Simulation summary

| crystal | case | theory | remark | result |
|---|---|---|---|---|
| H-precovered Mo(321) (10.8 H per nm²) with adsorbed MoF₆ | 1.11 nm² cell | rev-vdW-DF2 | an adsorbed state may be short-lived; a ligand has nearly left the adsorbed molecule | shortest Mo(adsorbate)–Mo(surface) bond length 2.55 Å; shortest F-Mo distance (adsorbate F, surface Mo) 2.12 Å; longest molybdenum-fluorine bond length in the adsorbate 2.37 Å |
| Mo/N-terminated β-Mo₂N(001) with adsorbed Mo(HCl)NCl₂ | - | rev-vdW-DF2 | a bond is so stretched that an adsorbate may be little more than its pieces | shortest Mo(adsorbate)–Mo(surface) bond length 2.71 Å; shortest Cl-Mo distance (adsorbate Cl, surface Mo) 2.50 Å; shortest N-Mo distance (adsorbate N, surface Mo) 2.05 Å; r(Cl–H) within the adsorbate 1.34 Å; longest molybdenum-chlorine bond length in the adsorbate 2.45 Å; r(Mo–N) within the adsorbate 1.72 Å |